We ran PET-MAD-S 1.6 (machine-learned potential) on a Se atom occupying a S lattice site (5-fold site) in Y3In3TiS8 [R-3m] (1 out of 16) and found that its substitution energy is 0.29 eV.

We ran PBEsol on a Pb atom occupying an In lattice site in Ca2PdIn [P4/mmm] (1 out of 8) and found that its substitution energy is -0.15 eV.

We ran r²SCAN+D3(BJ)-ATM on a Sb atom occupying a Se lattice site (next to 1 Mo and 2 Ti) in a sheet of Ti2ZrMoSe8 (1 out of 16) (remark: doubtful: it includes the strain energy of another functional's geometry) and found that its substitution energy is 1.71 eV.

We ran LDA on a Br atom occupying a Cl lattice site in Y2H2ClI3 [P3m1] (1 out of 4) (remark: doubtful: it includes the strain energy of another functional's geometry) and found that its substitution energy is 0.31 eV.